Relaxed structures from a DFT study of Si on Ga's site at the P core of the 90° Shockley partial in GaP (F-43m)

They can include metastable forms and reference structures, such as a clean host or a free molecule. Learned potentials proposed many of the starting structures, and made any amorphous part.

The defect in the dipole's cell (Ga287P288Si, charge -3), relaxed in r2SCAN:
576
Lattice="18.8726 -18.9398 0.0166 21.1277 18.9398 -0.0294 0 0 15.4207" pbc="T T T"
P 19.641 -16.179 0.021
Ga 21.84 -15.378 0.021
P 15.051 -13.044 0.017
P 21.747 -13.013 0.014
Ga 17.28 -12.241 0.017
P 10.555 -9.892 0.019
P 17.268 -9.87 0.013
P 23.917 -9.837 0.003
Ga 19.498 -9.076 0.01
P 19.542 -6.711 0.009
P 26.15 -6.718 -0.001
Ga 28.363 -5.956 0.012
Ga 8.271 -5.881 0.018
Ga 15.098 -5.91 0.004
Ga 21.771 -5.912 0.004
P 21.896 -3.552 0.002
P 28.43 -3.621 0.01
P 34.807 -3.616 0.018
P 8.184 -3.518 0.019
P 15.227 -3.546 0
Ga 3.665 -2.753 0.02
Ga 17.497 -2.759 0.004
P 17.824 -0.407 0.004
P 24.384 -0.394 -0.004
P 36.725 -0.419 0.01
Ga 34.434 0.268 0.033
Ga 1.077 0.396 0.026
Ga 20.056 0.404 -0.007
P 27.029 2.737 0.002
P 34.034 2.651 0.004
P 20.326 2.76 0
P 13.812 2.893 -0.005
Ga 29.362 3.434 0.034
Ga 36.245 3.518 -0.007
Ga 16.003 3.615 0.002
Ga 22.571 3.559 0.002
P 29.409 5.841 0.015
P 22.681 5.923 -0.001
P 16.074 5.957 0.003
Ga 31.666 6.634 -0.002
Ga 18.28 6.73 -0.004
Ga 24.925 6.706 0.004
P 18.299 9.08 -0.003
P 24.957 9.074 -0.001
Ga 13.874 9.853 0.005
Ga 20.509 9.874 -0.007
Ga 27.197 9.86 0.006
P 13.845 12.197 0.024
P 20.471 12.23 -0.009
P 27.171 12.232 -0.005
Ga 16.042 12.994 0
Ga 22.684 13.024 -0.01
P 22.58 15.381 -0.015
Ga 18.103 16.169 -0.01
Ga 30.609 -2.78 0.068
P 3.325 -0.397 0.076
Ga 7.603 0.396 0.053
P 31.049 -0.53 0.157
Ga 13.386 0.594 0.238
Ga 11.164 0.592 1.3
P 11.776 -3.433 1.793
P 10.552 2.839 1.829
P 16.313 -16.183 1.941
Ga 18.521 -15.381 1.946
P 18.423 -13.017 1.941
P 25.044 -12.972 1.917
Ga 13.897 -12.279 1.946
Ga 20.637 -12.226 1.939
P 13.906 -9.882 1.937
P 20.611 -9.863 1.935
P 27.224 -9.844 1.913
Ga 16.148 -9.079 1.942
Ga 22.824 -9.063 1.934
Ga 29.446 -9.109 1.922
Ga 9.444 -9.046 1.949
P 29.444 -6.78 1.922
P 16.195 -6.702 1.945
P 22.857 -6.707 1.931
P 9.455 -6.641 1.94
Ga 18.441 -5.917 1.939
Ga 25.075 -5.923 1.926
Ga 11.713 -5.824 1.877
P 18.57 -3.552 1.944
P 25.169 -3.569 1.922
Ga 27.385 -2.786 1.918
Ga 14.126 -2.7 1.908
Ga 20.82 -2.749 1.933
P 21.087 -0.392 1.943
P 27.648 -0.438 1.884
Ga 23.332 0.413 1.925
Ga 37.803 0.394 1.912
P 4.075 2.768 1.93
P 17.037 2.762 1.929
P 23.667 2.766 1.933
Ga 32.833 3.363 1.934
Ga 25.953 3.537 1.942
Ga 6.242 3.619 1.895
Ga 19.252 3.559 1.932
Ga 12.714 3.681 1.899
P 32.789 5.8 1.924
P 19.359 5.921 1.926
P 26.041 5.911 1.934
P 12.763 6.009 1.922
Ga 14.977 6.737 1.924
Ga 21.581 6.719 1.927
Ga 8.37 6.758 1.875
P 14.983 9.078 1.928
P 21.616 9.083 1.924
P 28.335 9.058 1.933
Ga 17.19 9.86 1.924
Ga 23.843 9.878 1.925
P 17.154 12.204 1.922
P 23.817 12.243 1.921
Ga 19.349 13.013 1.918
Ga 26.047 13.046 1.925
P 19.244 15.363 1.908
Ga 21.433 16.171 1.909
P 21.159 18.532 1.919
Ga 31.629 -5.958 1.984
P 31.607 -3.63 2.031
P 4.835 -3.527 1.955
Ga 7.066 -2.683 1.985
Ga 33.77 -2.734 1.961
P 33.358 -0.454 1.971
P 14.632 -0.383 1.981
Ga 4.466 0.411 1.988
Ga 16.828 0.397 1.957
P 30.486 2.604 1.98
Ga 28.312 6.658 1.951
P 6.752 -0.324 2.106
Ga 29.954 0.237 2.075
P 11.316 -0.348 3.525
Ga 34.566 0.352 3.73
Ga 26.12 -9.094 3.846
P 12.816 -6.64 3.838
Ga 28.345 -6.054 3.844
P 28.349 -3.744 3.828
Ga 24.128 -2.755 3.85
Ga 10.759 -2.644 3.772
Ga 26.62 0.368 3.787
P 13.738 2.771 3.816
P 7.283 2.896 3.845
Ga 36.301 3.547 3.841
Ga 15.946 3.553 3.848
Ga 9.478 3.669 3.774
P 9.469 6.009 3.797
Ga 31.681 6.653 3.847
Ga 11.673 6.764 3.847
P 11.669 9.097 3.849
P 18.286 9.058 3.848
Ga 20.496 9.862 3.85
P 20.463 12.22 3.846
P 27.226 12.29 3.847
Ga 22.674 13.017 3.846
P 22.564 15.374 3.842
Ga 18.155 16.173 3.845
P 19.648 -16.174 3.876
Ga 21.85 -15.376 3.876
P 15.078 -13.023 3.87
P 21.746 -13.016 3.868
Ga 17.302 -12.229 3.869
Ga 23.948 -12.22 3.859
P 10.56 -9.879 3.873
P 17.281 -9.862 3.866
P 23.912 -9.868 3.858
Ga 19.509 -9.073 3.864
Ga 12.792 -9.039 3.857
P 26.125 -6.758 3.851
P 19.551 -6.709 3.863
Ga 15.081 -5.878 3.871
Ga 21.777 -5.909 3.859
Ga 8.344 -5.778 3.874
P 21.899 -3.551 3.859
P 34.866 -3.61 3.857
P 15.18 -3.506 3.881
P 8.366 -3.361 3.879
Ga 3.643 -2.761 3.872
Ga 17.472 -2.741 3.873
P 3.328 -0.4 3.875
P 17.8 -0.39 3.929
P 24.387 -0.4 3.853
P 36.81 -0.408 3.862
Ga 1.1 0.404 3.861
Ga 13.524 0.39 3.89
Ga 20.046 0.407 3.893
P 27.071 2.712 3.869
P 34.091 2.711 3.853
P 20.332 2.764 3.861
Ga 29.427 3.411 3.914
Ga 22.576 3.566 3.858
P 29.43 5.827 3.891
P 16.042 5.914 3.85
P 22.689 5.933 3.854
Ga 18.256 6.702 3.851
Ga 24.934 6.724 3.854
P 24.976 9.099 3.851
Ga 13.886 9.843 3.858
Ga 27.223 9.898 3.852
P 13.871 12.176 3.868
Ga 16.061 12.991 3.852
Ga 30.487 -2.89 3.98
Ga 7.738 0.59 4.105
P 29.944 -0.595 4.456
Ga 9.954 0.586 5.169
P 27.885 -0.573 5.531
Ga 27.383 -2.867 5.74
P 33.569 -0.442 5.666
P 10.522 2.834 5.685
Ga 8.373 6.749 5.74
P 16.32 -16.177 5.81
Ga 18.533 -15.379 5.81
P 18.427 -13.014 5.802
P 25.042 -12.971 5.8
Ga 13.946 -12.226 5.795
Ga 20.642 -12.225 5.798
P 20.612 -9.862 5.794
P 13.928 -9.846 5.784
P 27.226 -9.847 5.775
Ga 16.168 -9.064 5.792
Ga 22.826 -9.064 5.785
Ga 29.441 -9.093 5.794
Ga 9.444 -9.043 5.799
P 29.442 -6.76 5.793
P 16.211 -6.696 5.787
P 22.858 -6.708 5.787
P 9.454 -6.641 5.801
Ga 31.653 -6.014 5.815
Ga 18.456 -5.912 5.791
Ga 25.078 -5.936 5.78
Ga 11.71 -5.824 5.784
P 4.813 -3.551 5.791
P 18.588 -3.552 5.789
P 25.165 -3.585 5.782
P 11.762 -3.43 5.782
Ga 33.771 -2.803 5.763
Ga 7.029 -2.697 5.789
Ga 14.082 -2.678 5.829
Ga 20.839 -2.749 5.792
P 21.14 -0.396 5.8
Ga 4.311 0.403 5.835
Ga 16.664 0.407 5.846
Ga 23.375 0.416 5.787
Ga 37.844 0.407 5.779
P 4.066 2.772 5.794
P 17.011 2.761 5.784
P 23.676 2.771 5.783
Ga 25.955 3.547 5.768
Ga 32.95 3.52 5.787
Ga 6.243 3.62 5.795
Ga 12.722 3.59 5.751
Ga 19.238 3.552 5.781
P 12.751 5.946 5.762
P 19.351 5.916 5.779
P 26.043 5.919 5.78
P 32.846 5.898 5.781
Ga 14.962 6.711 5.778
Ga 21.575 6.714 5.777
Ga 28.308 6.679 5.792
P 14.98 9.058 5.783
P 21.611 9.077 5.776
P 28.333 9.072 5.782
Ga 17.189 9.842 5.777
Ga 23.838 9.87 5.775
P 17.163 12.188 5.771
P 23.81 12.232 5.772
Ga 19.357 13.01 5.777
Ga 26.037 13.03 5.768
P 19.259 15.365 5.777
Ga 21.449 16.177 5.78
P 21.211 18.544 5.789
P 31.632 -3.685 5.86
P 6.498 -0.379 5.863
P 30.708 2.677 5.859
P 14.373 -0.323 5.95
Ga 31.387 0.369 6.028
P 9.803 -0.37 7.375
Ga 10.408 -2.666 7.622
Ga 34.559 0.345 7.606
Ga 26.857 0.384 7.591
Ga 9.493 3.639 7.629
P 19.65 -16.172 7.744
Ga 21.848 -15.372 7.738
P 15.072 -13.02 7.731
P 21.753 -13.006 7.728
Ga 17.301 -12.226 7.731
Ga 23.947 -12.178 7.717
P 10.561 -9.869 7.732
P 17.28 -9.856 7.725
P 23.927 -9.827 7.715
Ga 12.802 -9.06 7.716
Ga 19.51 -9.067 7.723
Ga 26.143 -9.052 7.701
P 12.844 -6.677 7.693
P 19.554 -6.701 7.723
P 26.17 -6.701 7.709
Ga 8.272 -5.88 7.729
Ga 15.102 -5.903 7.717
Ga 21.785 -5.904 7.718
Ga 28.39 -5.937 7.716
P 28.458 -3.579 7.71
P 34.839 -3.639 7.698
P 8.184 -3.516 7.73
P 15.23 -3.54 7.712
P 21.921 -3.541 7.721
Ga 3.673 -2.753 7.737
Ga 17.5 -2.754 7.718
Ga 24.162 -2.74 7.713
P 17.826 -0.403 7.718
P 24.534 -0.394 7.652
P 36.784 -0.419 7.696
Ga 20.059 0.407 7.709
P 27.111 2.738 7.668
P 34.085 2.699 7.72
P 7.335 2.783 7.701
P 20.326 2.764 7.708
P 13.808 2.893 7.705
Ga 29.442 3.446 7.744
Ga 36.303 3.548 7.716
Ga 15.999 3.617 7.71
Ga 22.569 3.565 7.702
P 22.679 5.928 7.706
P 29.434 5.851 7.715
P 9.463 5.982 7.663
P 16.071 5.958 7.708
Ga 11.673 6.731 7.688
Ga 18.278 6.729 7.707
Ga 24.923 6.709 7.704
Ga 31.682 6.667 7.71
P 11.668 9.07 7.697
P 18.3 9.078 7.707
P 24.956 9.077 7.705
Ga 13.884 9.823 7.715
Ga 20.51 9.872 7.706
Ga 27.196 9.866 7.707
P 13.865 12.163 7.732
P 20.476 12.228 7.705
P 27.17 12.237 7.702
Ga 16.063 12.961 7.695
Ga 22.689 13.023 7.705
P 22.589 15.38 7.705
Ga 18.135 16.155 7.701
Ga 30.684 -2.871 7.839
P 3.346 -0.396 7.805
Ga 1.109 0.405 7.769
Ga 7.603 0.397 7.767
Ga 13.382 0.594 7.95
P 31.318 -0.6 8.231
Ga 11.162 0.591 9.012
P 33.323 -0.58 9.363
P 11.776 -3.431 9.505
P 10.55 2.837 9.54
P 25.044 -12.969 9.63
P 20.618 -9.857 9.649
P 27.219 -9.843 9.628
Ga 22.834 -9.053 9.646
Ga 29.437 -9.114 9.64
P 29.428 -6.779 9.645
P 22.875 -6.695 9.645
Ga 25.096 -5.906 9.637
Ga 11.713 -5.821 9.59
P 25.22 -3.549 9.648
Ga 33.769 -2.883 9.64
Ga 27.445 -2.765 9.642
Ga 14.125 -2.699 9.619
Ga 20.832 -2.743 9.643
P 21.139 -0.389 9.63
P 27.724 -0.42 9.601
Ga 23.413 0.409 9.591
Ga 37.773 0.398 9.647
P 4.079 2.769 9.647
P 17.035 2.765 9.637
P 23.682 2.766 9.617
Ga 32.821 3.382 9.647
Ga 25.964 3.528 9.61
Ga 6.244 3.621 9.61
Ga 19.251 3.562 9.64
Ga 12.713 3.678 9.611
P 32.788 5.809 9.633
P 19.358 5.923 9.637
P 26.047 5.906 9.621
P 12.763 6.005 9.633
Ga 14.981 6.724 9.636
Ga 21.581 6.719 9.636
Ga 28.308 6.679 9.639
Ga 8.369 6.758 9.589
P 14.99 9.062 9.641
P 21.616 9.082 9.636
P 28.333 9.071 9.632
Ga 17.194 9.852 9.635
Ga 23.844 9.876 9.635
P 17.159 12.198 9.632
P 23.819 12.241 9.635
Ga 19.355 13.008 9.631
Ga 26.049 13.045 9.637
P 19.25 15.36 9.626
Ga 21.438 16.172 9.626
P 21.137 18.532 9.637
P 16.316 -16.18 9.671
Ga 18.529 -15.377 9.67
P 18.425 -13.014 9.659
Ga 13.901 -12.276 9.659
Ga 20.641 -12.221 9.654
P 13.907 -9.879 9.65
Ga 16.15 -9.077 9.655
Ga 9.444 -9.04 9.663
P 16.198 -6.7 9.657
P 9.455 -6.638 9.652
Ga 31.643 -6.087 9.706
Ga 18.446 -5.913 9.651
P 4.839 -3.529 9.67
P 18.579 -3.547 9.655
Ga 7.069 -2.683 9.699
P 14.631 -0.382 9.691
Ga 4.475 0.412 9.714
Ga 16.825 0.4 9.666
P 30.47 2.631 9.719
P 31.604 -3.757 9.804
P 6.759 -0.325 9.823
Ga 29.949 0.28 9.88
P 11.316 -0.348 11.237
P 12.814 -6.645 11.55
Ga 10.759 -2.644 11.485
P 24.42 -0.389 11.545
P 36.627 -0.425 11.505
Ga 26.665 0.406 11.542
P 13.74 2.77 11.526
Ga 9.479 3.667 11.486
P 9.468 6.005 11.507
Ga 18.132 16.17 11.546
P 19.651 -16.174 11.594
Ga 21.853 -15.371 11.591
P 15.048 -13.055 11.584
P 21.751 -13.01 11.581
Ga 17.28 -12.248 11.584
Ga 23.954 -12.207 11.572
P 10.558 -9.888 11.585
P 17.272 -9.876 11.578
P 23.926 -9.848 11.571
Ga 19.502 -9.078 11.575
Ga 26.137 -9.063 11.561
Ga 12.787 -9.046 11.571
P 19.553 -6.713 11.572
P 26.156 -6.711 11.568
Ga 28.379 -5.987 11.579
Ga 15.079 -5.881 11.582
Ga 21.781 -5.906 11.569
Ga 8.344 -5.779 11.587
P 28.472 -3.626 11.585
P 34.849 -3.622 11.58
P 15.179 -3.508 11.589
P 21.913 -3.546 11.565
P 8.367 -3.362 11.592
Si 30.599 -2.86 11.649
Ga 3.641 -2.762 11.585
Ga 17.471 -2.741 11.578
Ga 24.146 -2.741 11.565
P 3.313 -0.402 11.588
P 17.812 -0.39 11.627
Ga 34.29 0.288 11.583
Ga 1.078 0.401 11.58
Ga 13.525 0.389 11.601
Ga 20.065 0.405 11.578
P 34.016 2.66 11.562
P 20.339 2.763 11.561
P 27.036 2.751 11.562
P 7.285 2.894 11.557
Ga 29.352 3.488 11.626
Ga 36.252 3.508 11.561
Ga 15.948 3.551 11.561
Ga 22.584 3.559 11.554
P 16.044 5.912 11.566
P 22.693 5.927 11.557
P 29.405 5.874 11.582
Ga 31.67 6.641 11.57
Ga 18.257 6.703 11.564
Ga 24.939 6.713 11.555
Ga 11.673 6.756 11.558
P 11.668 9.088 11.56
P 18.285 9.061 11.565
P 24.978 9.09 11.557
Ga 13.894 9.805 11.578
Ga 20.498 9.861 11.563
Ga 27.222 9.896 11.561
P 13.882 12.13 11.599
P 20.461 12.219 11.562
P 27.226 12.288 11.558
Ga 16.058 12.977 11.561
Ga 22.674 13.015 11.559
P 22.562 15.373 11.557
P 30.96 -0.685 11.715
Ga 7.743 0.589 11.82
Ga 9.957 0.586 12.882
P 10.525 2.834 13.396
Ga 8.371 6.747 13.449
P 16.288 -16.196 13.514
Ga 18.506 -15.393 13.515
P 18.413 -13.026 13.511
P 25.041 -12.972 13.51
Ga 13.886 -12.29 13.51
Ga 20.632 -12.23 13.508
P 13.902 -9.891 13.494
P 20.61 -9.864 13.503
P 27.222 -9.849 13.485
Ga 16.145 -9.09 13.502
Ga 22.825 -9.058 13.495
Ga 29.436 -9.101 13.502
Ga 9.443 -9.049 13.512
P 29.43 -6.77 13.511
P 16.199 -6.715 13.495
P 22.863 -6.7 13.497
P 9.454 -6.646 13.512
Ga 31.632 -6.018 13.513
Ga 18.445 -5.923 13.497
Ga 25.084 -5.909 13.497
Ga 11.709 -5.827 13.495
P 31.6 -3.687 13.504
P 4.813 -3.555 13.502
P 18.579 -3.56 13.493
P 25.201 -3.555 13.487
P 11.763 -3.432 13.493
Ga 20.829 -2.754 13.491
Ga 27.421 -2.754 13.519
Ga 33.775 -2.763 13.496
Ga 7.028 -2.699 13.5
Ga 14.083 -2.679 13.538
P 33.359 -0.497 13.538
P 21.13 -0.4 13.495
P 27.676 -0.416 13.475
Ga 4.309 0.401 13.54
Ga 16.673 0.405 13.549
Ga 23.361 0.415 13.479
Ga 37.71 0.374 13.468
P 30.451 2.587 13.521
P 4.069 2.771 13.504
P 17.017 2.76 13.494
P 23.662 2.77 13.491
Ga 32.788 3.34 13.512
Ga 19.246 3.548 13.488
Ga 6.244 3.62 13.504
Ga 12.725 3.588 13.461
Ga 25.932 3.551 13.495
P 32.78 5.784 13.491
P 12.754 5.943 13.472
P 19.355 5.913 13.489
P 26.035 5.921 13.492
Ga 14.965 6.707 13.496
Ga 21.581 6.708 13.486
Ga 28.298 6.687 13.511
P 14.982 9.052 13.509
P 21.614 9.072 13.487
P 28.329 9.076 13.496
Ga 17.186 9.852 13.491
Ga 23.842 9.862 13.485
P 17.15 12.201 13.495
P 23.81 12.226 13.482
Ga 19.345 13.018 13.487
Ga 26.037 13.025 13.48
P 19.236 15.372 13.484
Ga 21.427 16.18 13.483
P 21.126 18.541 13.472
P 6.496 -0.381 13.572
P 14.379 -0.324 13.658
Ga 29.978 0.183 13.652
P 9.805 -0.371 15.086
Ga 10.408 -2.668 15.331
Ga 9.495 3.64 15.338
Ga 23.94 -12.185 15.425
Ga 12.793 -9.075 15.423
Ga 26.131 -9.064 15.412
P 12.84 -6.688 15.402
Ga 24.129 -2.748 15.414
Ga 26.629 0.392 15.388
P 7.337 2.782 15.41
P 9.464 5.982 15.371
Ga 11.675 6.731 15.396
P 11.67 9.068 15.402
